Computed values

Task: estimate the r²SCAN+rVV10 result for AgBrF<sub>5</sub> (space group P-1, #2).
Answer: mean Bader charge (Ag) 1.30 e, mean Bader charge (Br) 1.56 e and mean Bader charge (F) -0.57 e

Task: estimate the r2SCAN meta-GGA result for Pt<sub>4</sub>Ni<sub>5</sub>Fe<sub>4</sub> (space group I4/m, #87).
Answer: mean Bader charge (Fe) 0.73 e, mean Bader charge (Ni) -0.05 e and mean Bader charge (Pt) -0.67 e

Q: What does r2SCAN meta-GGA give for BaYb(CN2)Cl2 (space group Cm)?
A: The mean Bader charge (Ba) is 1.59 e, the mean Bader charge (Yb) is 1.65 e, the mean Bader charge (C) is 1.70 e, the mean Bader charge (N) is -1.65 e and the mean Bader charge (Cl) is -0.82 e.

Task: estimate the r2SCAN meta-GGA result for Cu2HgF4 (space group C2/c).
Answer: mean Bader charge (Cu) 1.26 e, mean Bader charge (Hg) 0.33 e and mean Bader charge (F) -0.71 e